DFT results

1. sapphire (Al2O3), Si interstitial (Si_i), 1×10²⁰ cm⁻³ of defects in the +4 charge state, neglecting phonon-carrier scattering: PBEsol (partly with r2SCAN force constants) + T-matrix and Boltzmann transport (remark: the same calculation in r2SCAN missed its lab check on dopants that give free carriers; the defect's scattering is probably a little low) mean phonon-defect scattering rate from the force-constant change alone (2 THz) 2.9 ns⁻¹, mean phonon-defect scattering rate from the force-constant change alone (3 THz) 15 ns⁻¹, mean phonon-defect scattering rate from the force-constant change alone (4 THz) 47 ns⁻¹, mean phonon-defect scattering rate from the force-constant change alone (6 THz) 300 ns⁻¹, mean phonon-defect scattering rate from the force-constant change alone (8 THz) 250 ns⁻¹, mean phonon-defect scattering rate from the force-constant change alone (12 THz) 290 ns⁻¹
2. gas-phase reaction Mo(CH2CHCH2)4 → Mo(CH2CHCH2)3 + CH2CHCH2: CCSD(T)//PBE0-D3(BJ) (remark: not checked against measurements; the program warned about an electronic state) reaction enthalpy at 298 K 231.5 kJ/mol